Computed values

Task: estimate the PET-OMat-S (machine-learned potential) result for cubic IrNiSi in No. 216.
Answer: modulus of rigidity (Hill average) 75.12 GPa, isotropic Young's modulus in the Voigt–Reuss–Hill (VRH) scheme 201.5 GPa, C$_{11}$ 351.4 GPa, C$_{12}$ 141.6 GPa, C$_{44}$ 59.91 GPa and Poisson's ratio from the Hill-averaged bulk and shear moduli 0.341

Task: estimate the HSE06 result for the tetragonal ClNTh (100) surface in No. 129 (12.1 Å thick).
Answer: valence band maximum below the vacuum level 5.2 eV

Q: What does SOGGA give for monoclinic GaTeY$_{2}$ in No. 15?
A: The N(E) within ~0.4 eV of E$_{F}$ is 0.607 states/eV per atom.

Task: estimate the r2SCAN result for Pt2Co5Al7 in P2/m.
Answer: net spin moment 0.2 μB per atom

Task: estimate the PBEsol+DMFT result for a (110)-oriented film of CoRh (film thickness ~9 Å, {100}-oriented with respect to the parent cubic axes, Al in place of the outermost Co).
Answer: calculated VBM–CBM gap 0.0 eV

Q: What does MACE-MPA-0 (machine-learned potential) give for Sc2Cu2In in P4/mbm?
A: The formation enthalpy is -0.4 eV per atom.

Task: estimate the HSE06+D3(BJ) result for a neutral vanadium-site vacancy in rhombohedral HfS$_{6}$VZr in No. 146 (36-atom supercell).
Answer: N(E) within ~0.4 eV of E$_{F}$ 0.127 states/eV per atom, degree of spin polarisation around E$_{F}$ -35.51 %, total magnetization of the cell 1 μB and largest atomic spin magnetic moment 0.402 μB

Task: estimate the LDA result for orthorhombic SiTe in No. 36 (remark: doubtful: it relaxed to a cell whose proportions differ from the given one's by over 8%).
Answer: volume per atom 26 Å^3/atom